* MoHg3O4 (#13): r2SCAN+rVV10 bulk modulus B_0 46 GPa
* AlCu3Li7Ge4 (#215): r2SCAN+rVV10 bulk modulus B_0 65 GPa
* Mg2Ga4Sn (I4/mmm): r2SCAN bulk modulus B_0 58 GPa
* PtInAs (F-43m): r2SCAN+rVV10 bulk modulus B_0 123 GPa
* BiInLaSb (#11): r2SCAN+rVV10 bulk modulus B_0 55 GPa
* VTiB2 (#51): PBEsol bulk modulus B_0 251 GPa
* SrBeSi (P63/mmc): r2SCAN bulk modulus B_0 59 GPa
* BeB2O4 (#82): r2SCAN bulk modulus B_0 227 GPa
* PbPdO2 (Imma): r2SCAN+rVV10 bulk modulus B_0 101 GPa
* B2O3 (I213): r2SCAN bulk modulus B_0 1 GPa; vs expt.: B2O3 (amorphous): bulk modulus 12.1 GPa (293 K)
* Rh6Au6Co7Ag7O26 (#148): r2SCAN+U bulk modulus B_0 184 GPa
* Li2Lu2CO2 (R-3m): r2SCAN bulk modulus B_0 125 GPa
* Hf3CS2 (#194): r2SCAN bulk modulus B_0 175 GPa
* In3CuSe5 (#1): r2SCAN+rVV10 bulk modulus B_0 38 GPa
* GaBP2 (P-4m2): r2SCAN bulk modulus B_0 118 GPa
* Al3ZrHf4C7 (#194): r2SCAN bulk modulus B_0 218 GPa